Calculated properties

crystal  space group  theory  maximum local spin magnetic moment μ$_{spin}$ within a sphere [μ_B]  energy of the lowest competing magnetic order relative to the lowest altermagnetic order [meV per magnetic atom]
orthorhombic SrMn$_3$(PO$_4$)$_3$  #74  r2SCAN+U  4.23  -6.9